Computed values

solid Mn(C10H27Si3)(C9H21Si2) (C10H27Si3 has SMILES C[Si](C)(C)[C-]([Si](C)(C)C)[Si](C)(C)C, C9H21Si2 has SMILES C[Si](C)(C)C=C[CH-][Si](C)(C)C), molecular crystal, space group P-1, 2 formula units per primitive cell; r2SCAN+rVV10//rev-vdW-DF2 (remark: the same calculation in rev-vdW-DF2 missed its lab check on differences between like compounds; melting and decomposition are ignored); log10 vapour pressure (Pa) at 25 °C -5.5; log10 vapour pressure (Pa) at 125 °C 0.4; log10 vapour pressure (Pa) at 175 °C 2.4; log10 vapour pressure (Pa) at 225 °C 3.9; sublimation temperature T_sub at a vapour pressure of 1 mmHg 441 K
solid Cr(C10H10)(CO)3 (C10H10 has SMILES CC1=Cc2ccccc2C1), molecular crystal, space group P212121, 4 formula units per primitive cell; r2SCAN-D4//rev-vdW-DF2 (remark: the same calculation in rev-vdW-DF2 missed its lab check on differences between like compounds; melting and decomposition are ignored; this method overstates metal-organics' vapor pressures, on average over tenfold); log10 vapour pressure (Pa) at 25 °C -2.4; log10 vapour pressure (Pa) at 75 °C 0.3; log10 vapour pressure (Pa) at 125 °C 2.4; log10 vapour pressure (Pa) at 175 °C 3.9; sublimation temperature T_sub at a vapour pressure of 1 mmHg 392 K
solid C9H20BN (SMILES [BH3-][N+]12CCCCC1CCCC2), molecular crystal, space group Pnma, 4 formula units per primitive cell; rev-vdW-DF2 (remark: this method missed its lab check on differences between like compounds; melting and decomposition are ignored; this functional's sublimation energies depend on the pseudopotentials); log10 vapour pressure (Pa) at 25 °C -1.3; log10 vapour pressure (Pa) at 50 °C 0.0; log10 vapour pressure (Pa) at 100 °C 2.0; log10 vapour pressure (Pa) at 150 °C 3.5; sublimation temperature T_sub at a vapour pressure of 1 mmHg 377 K
solid-state BeCl2, framework structure, space group I41/acd, 16 formula units per primitive cell; r2SCAN+rVV10//rev-vdW-DF2 (remark: the same calculation in rev-vdW-DF2 missed its lab check on differences between like compounds; melting and decomposition are ignored); log10 vapour pressure (Pa) at 25 °C -9.7; log10 vapour pressure (Pa) at 250 °C 0.5; log10 vapour pressure (Pa) at 300 °C 1.7; log10 vapour pressure (Pa) at 350 °C 2.8; sublimation temperature T_sub at a vapour pressure of 1 mmHg 590 K
solid Gd(C12H22NO2)3 (C12H22NO2 has SMILES CCC(C=C([O-])C(C)(C)C)=NCCOC), molecular crystal, space group P-1, 2 formula units per primitive cell, hypothetical packing copied from the Nd analogue; r2SCAN+rVV10//rev-vdW-DF2 (remark: the same calculation in rev-vdW-DF2 missed its lab check on differences between like compounds; melting and decomposition are ignored); log10 vapour pressure (Pa) at 25 °C -13.9; log10 vapour pressure (Pa) at 225 °C -0.5; log10 vapour pressure (Pa) at 275 °C 1.3; log10 vapour pressure (Pa) at 325 °C 2.7; sublimation temperature T_sub at a vapour pressure of 1 mmHg 576 K
solid Fe(C6H4NS)(C5H5), molecular crystal, space group Pnma, 4 formula units per primitive cell; PBE0-D4//rev-vdW-DF2 (remark: the same calculation in rev-vdW-DF2 missed its lab check on differences between like compounds; melting and decomposition are ignored; this method overstates metal-organics' vapor pressures, on average over tenfold); log10 vapour pressure (Pa) at 25 °C -0.8; log10 vapour pressure (Pa) at 75 °C 1.6; log10 vapour pressure (Pa) at 125 °C 3.3; log10 vapour pressure (Pa) at 175 °C 4.7; sublimation temperature T_sub at a vapour pressure of 1 mmHg 363 K
solid Zn(C11H22N2OPS)2 (C11H22N2OPS has SMILES CC(C)P([S-])(=NC(=O)N1CCCC1)C(C)C), molecular crystal, space group P-1, 2 formula units per primitive cell; r2SCAN+rVV10//rev-vdW-DF2 (remark: the same calculation in rev-vdW-DF2 missed its lab check on differences between like compounds; melting and decomposition are ignored; a very soft mode may overstate the entropy and pressure); log10 vapour pressure (Pa) at 225 °C 0.4; log10 vapour pressure (Pa) at 275 °C 2.3; log10 vapour pressure (Pa) at 325 °C 3.9
solid BNH3F3, molecular crystal, space group Pbca, 8 formula units per primitive cell; rev-vdW-DF2 (remark: this method missed its lab check on differences between like compounds; melting and decomposition are ignored; the molecule's bonding changes as it leaves the crystal; this functional's sublimation energies depend on the pseudopotentials); log10 vapour pressure (Pa) at 25 °C -5.8; log10 vapour pressure (Pa) at 175 °C 0.9; log10 vapour pressure (Pa) at 225 °C 2.3; log10 vapour pressure (Pa) at 275 °C 3.3; sublimation temperature T_sub at a vapour pressure of 1 mmHg 493 K
solid Pb(C6H12NS2)2 (C6H12NS2 has SMILES CCN(C(=S)[S-])C(C)C), molecular crystal, space group C2/c, 2 formula units per primitive cell; r2SCAN-D4//rev-vdW-DF2 (remark: the same calculation in rev-vdW-DF2 missed its lab check on differences between like compounds; melting and decomposition are ignored; this method overstates metal-organics' vapor pressures, on average over tenfold; a very soft mode may overstate the entropy and pressure); log10 vapour pressure (Pa) at 25 °C -8.1; log10 vapour pressure (Pa) at 225 °C 2.5; log10 vapour pressure (Pa) at 275 °C 3.9; log10 vapour pressure (Pa) at 325 °C 5.1; sublimation temperature T_sub at a vapour pressure of 1 mmHg 486 K
solid Os(C6H8)(C6H6) (C6H8 has SMILES C1=CCCC=C1), molecular crystal, space group P212121, 4 formula units per primitive cell, hypothetical packing copied from the Ru analogue; PBE0-D4//rev-vdW-DF2 (remark: the same calculation in rev-vdW-DF2 missed its lab check on differences between like compounds; melting and decomposition are ignored; this method overstates metal-organics' vapor pressures, on average over tenfold); log10 vapour pressure (Pa) at 25 °C 0.5; log10 vapour pressure (Pa) at 50 °C 1.7; log10 vapour pressure (Pa) at 100 °C 3.6; log10 vapour pressure (Pa) at 150 °C 5.0; sublimation temperature T_sub at a vapour pressure of 1 mmHg 333 K
solid Ca(dme)(C5H5)2, molecular crystal, space group Fdd2, 2 formula units per primitive cell; rev-vdW-DF2 (remark: this method missed its lab check on differences between like compounds; melting and decomposition are ignored; this method overstates metal-organics' vapor pressures, on average over tenfold; this functional's sublimation energies depend on the pseudopotentials); log10 vapour pressure (Pa) at 25 °C -6.3; log10 vapour pressure (Pa) at 150 °C 0.5; log10 vapour pressure (Pa) at 200 °C 2.2; log10 vapour pressure (Pa) at 250 °C 3.5; sublimation temperature T_sub at a vapour pressure of 1 mmHg 472 K
solid Mg(tmeda)(hfac)2, molecular crystal, space group C2/c, 2 formula units per primitive cell; r2SCAN-D4//rev-vdW-DF2 (remark: the same calculation in rev-vdW-DF2 missed its lab check on differences between like compounds; melting and decomposition are ignored; this method overstates metal-organics' vapor pressures, on average over tenfold); log10 vapour pressure (Pa) at 25 °C -0.5; log10 vapour pressure (Pa) at 50 °C 1.0; log10 vapour pressure (Pa) at 100 °C 3.4; log10 vapour pressure (Pa) at 150 °C 5.2; sublimation temperature T_sub at a vapour pressure of 1 mmHg 345 K
solid Cr(tmeda)(BH4)2, molecular crystal, space group C2/c, 2 formula units per primitive cell; rev-vdW-DF2 (remark: this method missed its lab check on differences between like compounds; melting and decomposition are ignored; this method overstates metal-organics' vapor pressures, on average over tenfold; this functional's sublimation energies depend on the pseudopotentials); log10 vapour pressure (Pa) at 25 °C -10.2; log10 vapour pressure (Pa) at 250 °C 0.9; log10 vapour pressure (Pa) at 300 °C 2.2; log10 vapour pressure (Pa) at 350 °C 3.2; sublimation temperature T_sub at a vapour pressure of 1 mmHg 571 K
solid Ga2(C5H10N)2(Me)4 (C5H10N has SMILES [NH-]C1CCCC1), molecular crystal, space group P21, hypothetical packing copied from the Al analogue; rev-vdW-DF2 (remark: this method missed its lab check on differences between like compounds; melting and decomposition are ignored; this method overstates metal-organics' vapor pressures, on average over tenfold; this functional's sublimation energies depend on the pseudopotentials); log10 vapour pressure (Pa) at 25 °C -2.7; log10 vapour pressure (Pa) at 75 °C 0.3; log10 vapour pressure (Pa) at 125 °C 2.5; log10 vapour pressure (Pa) at 175 °C 4.2; sublimation temperature T_sub at a vapour pressure of 1 mmHg 389 K
solid Ga(CH2SiMe3)3 (CH2SiMe3 has SMILES C[Si](C)(C)[CH2-]), molecular crystal, space group P-1, 2 formula units per primitive cell, hypothetical packing copied from the In analogue; PBE0-D4//rev-vdW-DF2 (remark: the same calculation in rev-vdW-DF2 missed its lab check on differences between like compounds; melting and decomposition are ignored; this method overstates metal-organics' vapor pressures, on average over tenfold); log10 vapour pressure (Pa) at 0 °C 1.7; log10 vapour pressure (Pa) at 25 °C 3.2; log10 vapour pressure (Pa) at 50 °C 4.5; log10 vapour pressure (Pa) at 100 °C 6.5; sublimation temperature T_sub at a vapour pressure of 1 mmHg 280 K
solid Os(C17H29)(CO)2H (C17H29 has SMILES CC(C)c1c[c-](C(C)C)c(C(C)C)c1C(C)C), molecular crystal, space group C2/c, 4 formula units per primitive cell, hypothetical packing copied from the Ru analogue, an ordered model of a disordered crystal; r2SCAN+rVV10//rev-vdW-DF2 (remark: the same calculation in rev-vdW-DF2 missed its lab check on differences between like compounds; melting and decomposition are ignored); log10 vapour pressure (Pa) at 25 °C -4.1; log10 vapour pressure (Pa) at 75 °C -1.0; log10 vapour pressure (Pa) at 125 °C 1.3; log10 vapour pressure (Pa) at 175 °C 3.1; sublimation temperature T_sub at a vapour pressure of 1 mmHg 419 K
solid Bi(C7H14NS2)3 (C7H14NS2 has SMILES CCCCN(CC)C(=S)[S-]), molecular crystal, space group P-1, 2 formula units per primitive cell; PBE0-D4//rev-vdW-DF2 (remark: the same calculation in rev-vdW-DF2 missed its lab check on differences between like compounds; melting and decomposition are ignored; this method overstates metal-organics' vapor pressures, on average over tenfold; a very soft mode may overstate the entropy and pressure); log10 vapour pressure (Pa) at 25 °C -17.9; log10 vapour pressure (Pa) at 350 °C 3.0; log10 vapour pressure (Pa) at 400 °C 4.4; log10 vapour pressure (Pa) at 450 °C 5.6; sublimation temperature T_sub at a vapour pressure of 1 mmHg 595 K
solid Al2(C8H15N2)2(Et)4 (C8H15N2 has SMILES CCC(C)N=C1CCC[N-]1), molecular crystal, space group P21/c, 2 formula units per primitive cell; r2SCAN-D4//rev-vdW-DF2 (remark: the same calculation in rev-vdW-DF2 missed its lab check on differences between like compounds; melting and decomposition are ignored; this method overstates metal-organics' vapor pressures, on average over tenfold); log10 vapour pressure (Pa) at 25 °C -3.1; log10 vapour pressure (Pa) at 100 °C 1.3; log10 vapour pressure (Pa) at 150 °C 3.4; log10 vapour pressure (Pa) at 200 °C 5.0; sublimation temperature T_sub at a vapour pressure of 1 mmHg 391 K
solid Sn(S2CNEt2)4, molecular crystal, space group C2/c, 2 formula units per primitive cell; r2SCAN-D4//rev-vdW-DF2 (remark: the same calculation in rev-vdW-DF2 missed its lab check on differences between like compounds; melting and decomposition are ignored; this method overstates metal-organics' vapor pressures, on average over tenfold); log10 vapour pressure (Pa) at 25 °C -16.8; log10 vapour pressure (Pa) at 325 °C 2.7; log10 vapour pressure (Pa) at 375 °C 4.2; log10 vapour pressure (Pa) at 425 °C 5.4; sublimation temperature T_sub at a vapour pressure of 1 mmHg 581 K
solid C8H18S2Te (SMILES CC(C)(C)S[Te]SC(C)(C)C), molecular crystal, space group C2/c, 2 formula units per primitive cell; r2SCAN-D4//rev-vdW-DF2 (remark: the same calculation in rev-vdW-DF2 missed its lab check on differences between like compounds; melting and decomposition are ignored); log10 vapour pressure (Pa) at 25 °C 1.5; log10 vapour pressure (Pa) at 50 °C 2.7; log10 vapour pressure (Pa) at 100 °C 4.5; log10 vapour pressure (Pa) at 150 °C 5.9; sublimation temperature T_sub at a vapour pressure of 1 mmHg 311 K
solid Mn(C4H11NO)(acac)2 (C4H11NO has SMILES CN(C)CCO), molecular crystal, space group P-1, 2 formula units per primitive cell; r2SCAN+rVV10//rev-vdW-DF2 (remark: the same calculation in rev-vdW-DF2 missed its lab check on differences between like compounds; melting and decomposition are ignored); log10 vapour pressure (Pa) at 25 °C -8.8; log10 vapour pressure (Pa) at 125 °C -1.8; log10 vapour pressure (Pa) at 175 °C 0.5; log10 vapour pressure (Pa) at 225 °C 2.4; sublimation temperature T_sub at a vapour pressure of 1 mmHg 491 K
solid Bi(C15H39N4Si3) (C15H39N4Si3 has SMILES C[Si](C)(C)[N-]CCN(CC[N-][Si](C)(C)C)CC[N-][Si](C)(C)C), molecular crystal, space group R-3, 2 formula units per primitive cell; r2SCAN+rVV10//rev-vdW-DF2 (remark: the same calculation in rev-vdW-DF2 missed its lab check on differences between like compounds; melting and decomposition are ignored); log10 vapour pressure (Pa) at 25 °C -5.4; log10 vapour pressure (Pa) at 100 °C -0.5; log10 vapour pressure (Pa) at 150 °C 1.8; log10 vapour pressure (Pa) at 200 °C 3.5; sublimation temperature T_sub at a vapour pressure of 1 mmHg 433 K